DFT results

Q: What does r²SCAN+rVV10 give for the reaction Ti-O + H2 → Ti-H + H-O of one molecule with one Ti-O bond in amorphous TiO2 (at one 1.82 Å bond picked for a low product, with the attacked Ti bonded to 5 O, and the leaving O to 2 Ti at an angle of 146° to the bond, in the product) (remark: a learned potential made the glass; other bonds change too; reducing the cations instead may be far more favourable; the attacked bond doesn't fully break)?
A: The Ti–O distance (attacked atom to leaving atom) is 2.03 angstrom, the Ti–H distance (attacked atom to the molecule's attacking atom) is 1.84 angstrom, the attacking hydrogen–transferred hydrogen separation is 3.20 angstrom and the distance between the leaving O and the transferred H is 1.00 angstrom.